Crystal & Space group & Functional & Result \\
\hline
Au3 Rb3 Sb2 & #166 & r2SCAN+rVV10 & band gap pressure coefficient -84.7 meV/GPa; computed band gap volume deformation potential 1.86 eV; computed change in the smallest direct energy gap per unit volumetric strain -0.11 eV; bulk modulus 22.0 GPa \\
Rb2Te2 & Pbam & r2SCAN+rVV10 & band gap pressure coefficient 46.4 meV/GPa; computed band gap volume deformation potential -0.79 eV; computed change in the smallest direct energy gap per unit volumetric strain -1.01 eV; bulk modulus 17.1 GPa \\
Na1 O2 V1 & #12 & r2SCAN+U & band gap pressure coefficient -6.1 meV/GPa; computed band gap volume deformation potential 0.76 eV; computed change in the smallest direct energy gap per unit volumetric strain 0.81 eV; d ln M/d ln V 0.26; bulk modulus 125 GPa \\
F6 Rh1 Sr1 & #148 & DFT-r2SCAN & band gap pressure coefficient -9.1 meV/GPa; computed band gap volume deformation potential 0.47 eV; computed change in the smallest direct energy gap per unit volumetric strain -0.44 eV; d ln M/d ln V 0.04; bulk modulus 51.3 GPa \\
CuC10N4H4S4Cl2 & #2 & r2SCAN+rVV10 & band gap pressure coefficient -45.8 meV/GPa; computed band gap volume deformation potential 0.67 eV; computed change in the smallest direct energy gap per unit volumetric strain 0.53 eV; bulk modulus 14.6 GPa \\
Cl1 H1 Hg1 O4 & #57 & r2SCAN+rVV10 & band gap pressure coefficient 107 meV/GPa; computed band gap volume deformation potential -3.98 eV; computed change in the smallest direct energy gap per unit volumetric strain -4.29 eV; bulk modulus 37.2 GPa \\
KLiSe & P4/nmm & DFT-r2SCAN & band gap pressure coefficient 160 meV/GPa; computed band gap volume deformation potential -4.24 eV; computed change in the smallest direct energy gap per unit volumetric strain -4.42 eV; bulk modulus 26.4 GPa \\
Al7 Se10 & #155 & r2SCAN+rVV10 & band gap pressure coefficient 73.0 meV/GPa; computed band gap volume deformation potential -1.99 eV; computed change in the smallest direct energy gap per unit volumetric strain -1.95 eV; bulk modulus 27.2 GPa \\